{"formula": "a-SiCN:H (39 at.% H, Si36N22C28H54)", "case": "reaction Si-N + H2O → Si-OH + H-N of one molecule with one Si-N bond, at one 1.72 Å bond picked as typical, with the attacked Si bonded to 4 N, and the leaving N to 3 Si at angles of 120° and 127° to the bond", "xc": "rev-vdW-DF2 on r2SCAN+rVV10 geometries", "remark": "not checked against measurements; the glass is a bond-switching model", "energy of the molecule beside the bond before it reacts (relative to the free gas and the empty glass) [eV]": -0.33}
{"formula": "amorphous organosilicate dielectric (SiCOH) averaging 0.67 methyl groups per silicon atom (simulated as Si27C18O45H54)", "case": "reaction Si-O + HF → Si-F + H-O of one molecule with one Si-O bond, at one 1.63 Å bond picked as typical, with the attacked Si bonded to 3 O and 1 C, and the leaving O to 2 Si at an angle of 148° to the bond", "xc": "r2SCAN on r2SCAN+rVV10 geometries", "remark": "not checked against measurements; the glass is a bond-switching model", "energy of the molecule beside the bond before it reacts (relative to the free gas and the empty glass) [eV]": 0.36}